Computed values

At the rev-vdW-DF2 level, the elementary step O2* → 2O* on Ir(211) in the presence of 1.8 CH2CHCH2* per nm² (1.09 nm² of surface per periodic cell) (remark: this method missed its lab check on clean surfaces' barriers; no saddle was found on the path; the clean surface's value is doubtful) shows an E_max(covered) − E_max(clean) along the proposed path, each referenced to the gas of -0.04 eV.